crystal; case; method; remark; C_Q(¹⁷O) [MHz]
amorphous Ga-Zn-O with Ga:Zn = 5:1; O atom (bonded to 2 Ga and 1 Zn at 1.84 to 1.92 Å), defect-free, quenched sample 4; LAK on r²SCAN geometries; "such values missed their lab check; a learned potential made the glass"; 5.40
amorphous In-Zn-O with In:Zn = 2:1; "O atom (bonded to 4 In; to 3 In without the defect; 3.08 Å from the defect) at an O vacancy holding two H (charge +2; as one H on metal and a hydroxyl; the missing O was bonded to 3 In and 1 Zn; nearest metals In at 2.1 Å, In at 2.1 Å, In at 2.6 Å, Zn at 2.9 Å and In at 3.2 Å)"; LAK on r²SCAN geometries; "such values missed their lab check; a learned potential made the glass"; 2.18
amorphous In-Zn-O with In:Zn = 1:1; O atom (bonded to 3 In and 1 Zn at 1.97 to 2.28 Å), defect-free, quenched sample 6; r²SCAN with semicore states; "such values missed their lab check; a learned potential made the glass"; -2.73
amorphous Ga-Zn-O with Ga:Zn = 2:1; O atom (bonded to 3 Ga at 1.84 to 2.02 Å), defect-free, quenched sample 7; r²SCAN with semicore states; "such values missed their lab check; a learned potential made the glass"; 5.72